Calculated properties

Crystal  Symmetry  Case  lab value  Theory  Remark  Result
hexagonal zirconium nickel silicide ZrNi<sub>6</sub>Si<sub>4</sub>  P-6m2, hexagonal  -  -  AM05  doubtful: the average over energy may be far from the value at the Fermi level itself, and can even change the other way  density of states within about 0.4 eV of the Fermi level 0.501 states/eV per atom
orthorhombic In<sub>4</sub>NAs<sub>3</sub>  Pmm2, orthorhombic  -  -  r2SCAN+D3(BJ)-ATM+SOC  -  density of states within about 0.4 eV of the Fermi level 0.046 states/eV per atom
cubic In<sub>4</sub>AsN<sub>3</sub>  Pm-3m, cubic  -  -  rev-vdW-DF2  -  density of states within about 0.4 eV of the Fermi level 0.359 states/eV per atom
L12 titanium trialuminide  Pm-3m, cubic  -  TiAl3 (tI8, I4/mmm): shear modulus = 93 GPa (polycrystal, average of single-crystal constants); TiAl3 (I4/mmm): Young's modulus = 215 GPa  r2SCAN  -  density of states within about 0.4 eV of the Fermi level 0.527 states/eV per atom; shear modulus (Hill average) 79.61 GPa; Young's modulus (Hill average) 194.4 GPa; elastic constant C11 210.1 GPa; elastic constant C12 69.36 GPa; elastic constant C44 86.47 GPa
hexagonal ordered LaAg<sub>3</sub>Al<sub>0.5</sub>Ga<sub>1.5</sub>  P-6m2, hexagonal  -  -  vdW-DF-cx  -  density of states within about 0.4 eV of the Fermi level 0.594 states/eV per atom
hexagonal intermetallic ScHfTi<sub>4</sub>  P-6, hexagonal  -  -  r2SCAN  -  density of states within about 0.4 eV of the Fermi level 0.994 states/eV per atom; highest zone-centre vibration of the computed cell 264.1 cm⁻¹
Mg3Cu3S4Te2  P3m1  at 1 GPa  -  rev-vdW-DF2  -  density of states within about 0.4 eV of the Fermi level 0.579 states/eV per atom
tetragonal Sc<sub>8</sub>Si<sub>5</sub>C  I-4, tetragonal  -  -  r2SCAN+D3(BJ)  -  density of states within about 0.4 eV of the Fermi level 0.410 states/eV per atom
rhombohedral intermetallic Ni<sub>2</sub>PtAg<sub>3</sub>Bi<sub>6</sub>  R-3, rhombohedral  -  -  r2SCAN+SOC  -  density of states within about 0.4 eV of the Fermi level 0.380 states/eV per atom
V2H  I41/amd  -  -  SG4  -  density of states within about 0.4 eV of the Fermi level 0.720 states/eV per atom
BeCu2GeTe4  I-42m  -  -  vdW-DF2  -  density of states within about 0.4 eV of the Fermi level 0.458 states/eV per atom
Sc6N3SO2  C2/m  -  -  r2SCAN  -  density of states within about 0.4 eV of the Fermi level 0.284 states/eV per atom; highest zone-centre vibration of the computed cell 574.1 cm⁻¹; energy of mixing from Sc2NO and Sc2NS in the R-3m structure 80.02 meV/atom
monoclinic strontium indium gallium silicide Sr<sub>6</sub>In<sub>2</sub>GaSi<sub>3</sub>  C2, monoclinic  -  -  r2SCAN  -  density of states within about 0.4 eV of the Fermi level 0.387 states/eV per atom; highest zone-centre vibration of the computed cell 251.0 cm⁻¹; energy of mixing from Sr2InSi and Sr2GaSi in the Amm2 structure 3.272 meV/atom
tetragonal tin lead silicide Sn<sub>2</sub>PbSi  I-42d, tetragonal  -  -  LDA  -  density of states within about 0.4 eV of the Fermi level 0.134 states/eV per atom
tetragonal iron nitride Fe<sub>3</sub>N<sub>2</sub>  I4/mmm, tetragonal  uniaxial [100] strain of +1.5%, laterally clamped  -  WC  not the ground state  density of states within about 0.4 eV of the Fermi level 1.177 states/eV per atom; largest spin moment on one atom 2.460 μB
tetragonal ordered Ta<sub>0.5</sub>Nb<sub>0.5</sub>Pt<sub>2</sub>Al<sub>3</sub>  I4/mmm, tetragonal  -  -  optPBE-vdW  -  density of states within about 0.4 eV of the Fermi level 0.343 states/eV per atom
güggenite (MgCu<sub>2</sub>O<sub>3</sub>)  -  -  -  LDA  doubtful: a missing or small moment may come from starting with too little spin, or none  density of states within about 0.4 eV of the Fermi level 0.343 states/eV per atom
monoclinic calcium aluminum tin germanide CaAlSnGe<sub>2</sub>  Cm, monoclinic  -  -  r2SCAN+SOC  -  density of states within about 0.4 eV of the Fermi level 0.221 states/eV per atom
monoclinic Al<sub>6</sub>AsPS<sub>4</sub>  C2/m, monoclinic  -  -  HSE06  -  density of states within about 0.4 eV of the Fermi level 0.242 states/eV per atom
MoAs2  Pa-3  -  -  PBEsol+SOC  -  density of states within about 0.4 eV of the Fermi level 0.831 states/eV per atom; largest spin moment on one atom 1.852 μB; largest orbital moment on one atom, in size 0.041 μB
monoclinic aluminum phosphide Al<sub>2</sub>P  C2/m, monoclinic  -  -  optB86b-vdW  -  density of states within about 0.4 eV of the Fermi level 0.389 states/eV per atom
orthorhombic barium zinc germanide BaZnGe  Cmcm, orthorhombic  -  -  optB88-vdW  -  density of states within about 0.4 eV of the Fermi level 0.379 states/eV per atom
Pd9Mg2Cd  P-3m1  -  -  MS-B86bl  -  density of states within about 0.4 eV of the Fermi level 0.835 states/eV per atom
monoclinic ordered Ba<sub>0.25</sub>Ca<sub>0.75</sub>ZnGe  C2/m, monoclinic  -  -  r2SCAN  -  density of states within about 0.4 eV of the Fermi level 0.195 states/eV per atom